Simulation summary

ordered W$_{0.25}$Mo$_{0.75}$Te$_{1.5}$S$_{0.5}$ (Pm, No. 6); PW91 (remark: doubtful: it includes the strain energy of another functional's geometry); WMo$_3$Te$_8$–WMo$_3$S$_8$ mixing energy (Pmm2 endmembers as reference): 24.22 meV/atom
WMo3Te2S6 (Pm); DFT-r2SCAN (remark: doubtful: it includes the strain energy of another functional's geometry); WMo$_3$Te$_8$–WMo$_3$S$_8$ mixing energy (Pmm2 endmembers as reference): 23.88 meV/atom